Calculated properties

amorphous In-Ga oxide (In:Ga = 1:1), Ga atom (bonded to 5 O; to 4 O without the defect; 2.28 Å from the defect) at an O vacancy (charge +2; the missing O was bonded to 1 In and 2 Ga; nearest metals Ga at 1.8 Å, Ga at 2.3 Å, In at 2.5 Å, In at 3.1 Å and In at 3.4 Å)
functional: LAK on r2SCAN geometries
remark: such values missed their lab check; a learned potential made the glass
C_Q(⁷¹Ga): -19.4 MHz

Ga-Zn-O in the amorphous phase (Ga:Zn at. ratio 5:1), Ga atom (bonded to 5 O at 1.87 to 2.01 Å), defect-free, quenched sample 6
functional: DFT-r2SCAN
remark: such values missed their lab check; a learned potential made the glass; the sign means little, as η is near 1
C_Q(⁷¹Ga): -8.0 MHz
asymmetry parameter of the nuclear quadrupole interaction: 0.99

In-Ga-O in the amorphous phase (In:Ga at. ratio 2:1), Ga atom (bonded to 4 O; 2.77 Å from the defect) at interstitial H (charge +1; as a hydroxyl; nearest metals In at 2.6 Å, In at 2.6 Å, In at 2.8 Å, Ga at 2.8 Å and Ga at 3.0 Å)
functional: HSE06 on r2SCAN geometries
remark: such values missed their lab check; a learned potential made the glass
C_Q(⁷¹Ga): -14.9 MHz

amorphous multicomponent oxide with In, Ga and Zn cations in a mole ratio of 2:3:1, Ga atom (bonded to 4 O at 1.87 to 1.89 Å), defect-free, quenched sample 3
functional: HSE06 on r2SCAN geometries
remark: such values missed their lab check; a learned potential made the glass
C_Q(⁷¹Ga): 13.7 MHz

amorphous In-Ga-Zn oxide (In:Ga:Zn = 1:4:1), Ga atom (bonded to 4 O; 3.95 Å from the defect) at an O vacancy holding one H (charge +1; as H on metal; the missing O was bonded to 2 Ga and 1 Zn; nearest metals Ga at 1.7 Å, Ga at 2.2 Å, Zn at 2.7 Å, Ga at 2.9 Å and Ga at 3.5 Å)
functional: DFT-r2SCAN
remark: such values missed their lab check; a learned potential made the glass
C_Q(⁷¹Ga): 13.3 MHz
asymmetry parameter of the nuclear quadrupole interaction: 0.74

In-Ga-O in the amorphous phase (In:Ga at. ratio 1:5), Ga atom (bonded to 4 O; 2.88 Å from the defect) at interstitial H (charge +1; as a hydroxyl; nearest metals Ga at 2.4 Å, Ga at 2.6 Å, Ga at 2.9 Å, Ga at 2.9 Å and In at 3.1 Å)
functional: DFT-r2SCAN
remark: such values missed their lab check; a learned potential made the glass; includes a lasting rearrangement of the glass
C_Q(⁷¹Ga): 22.0 MHz
asymmetry parameter of the nuclear quadrupole interaction: 0.29

Ga-Zn-O in the amorphous phase (Ga:Zn at. ratio 2:1), Ga atom (neighbours O at 1.78, 1.85 and 1.86 Å; H at 1.57 Å; nearest metal Zn at 2.83 Å; 1.57 Å from the defect) at an O vacancy holding two H (charge 0; as two H on metals; the missing O was bonded to 2 Ga and 1 Zn; nearest metals Ga at 1.7 Å, Zn at 1.8 Å, Ga at 2.1 Å, Ga at 3.0 Å and Ga at 3.3 Å)
functional: LAK on r2SCAN geometries
remark: such values missed their lab check; a learned potential made the glass
C_Q(⁷¹Ga): 15.2 MHz
asymmetry parameter of the nuclear quadrupole interaction: 0.77

amorphous Ga₂O₃, Ga atom (bonded to 5 O; 3.63 Å from the defect) at an O vacancy (charge +2; the missing O was bonded to 3 Ga; nearest metals Ga at 2.1 Å, Ga at 2.2 Å, Ga at 3.0 Å, Ga at 3.1 Å and Ga at 3.3 Å)
functional: HSE06 on r2SCAN geometries
remark: such values missed their lab check; a learned potential made the glass; the sign means little, as η is near 1
C_Q(⁷¹Ga): -17.9 MHz